Computed values

A surface Zn atom (bonded to 4 O; 1.2 Å below the adsorbate-free surface's top heavy atom; one of 3 alike) beside the adsorbed product of the step O-H* + WF6 → O-WF5* + HF on hydroxylated wurtzite ZnO(0001), with 5.6 bridging OH per nm² (coverage 0.92 per nm²) was studied in r²SCAN ΔSCF on r²SCAN+rVV10 geometries (remark: its lab check passed, but had no case like this; the slab has an unscreened polarization field; the product may have lower forms), where its final-state (screening) part of the Zn 2p3/2 shift (relative to the substrate's own line) equals 0.28 eV.